Computed values

When substitutional N on the O site in amorphous In-Ga-O (In:Ga = 1:2) (relative to half a molecule each of N$_2$ and O$_2$, electron chemical potential at the CBM, O site with original nearest neighbours Ga at 1.81, 1.86 Å and In at 2.06 Å) is calculated with DD-PBE0 (remark: a learned potential made the glass; not checked against measurements, and a related check on crystals missed; a single hole may be bound too weakly; one site in one model), the defect formation energy, q = 0 is 4.70 eV.
When Si-terminated CoSi$_2$(111) slab with adsorbed cyclo[C(CH$_2$CH$_3$)CH$_2$CH$_2$CH$_2$CH$_2$] is calculated with r²SCAN+rVV10//rev-vdW-DF2 (remark: the same calculation in rev-vdW-DF2 missed its lab check), the ΔE$_{form}$ (ref. CH$_4$(g) and H$_2$(g)) is 5.07 eV.
When CHOH adsorbed on Ir(111) precovered with 11.6 F per nm² (1.03 nm² cell) is calculated with rev-vdW-DF2 (remark: this method missed its lab check on clean surfaces), the ΔE$_f$ (vs. CH$_4$(g), H$_2$O(g), H$_2$(g)) is 0.02 eV and the shift in adsorption energy vs. the clean surface (positive if weaker) is -0.91 eV.
When atomic H adsorbed on Co/Si-terminated CoSi(100) precovered with 7.7 O per nm² (1.17 nm² cell) is calculated with optB88-vdW//rev-vdW-DF2 (remark: the same calculation in rev-vdW-DF2 missed its lab check on clean surfaces; the surface itself rearranges; the layer rearranges into a lower form than its reference; an adsorbed state may be short-lived; the layer has a lower arrangement that the search missed), the formation energy referenced to gas-phase H$_2$ is -0.43 eV and the shift in adsorption energy vs. the clean surface (positive if weaker) is -0.24 eV.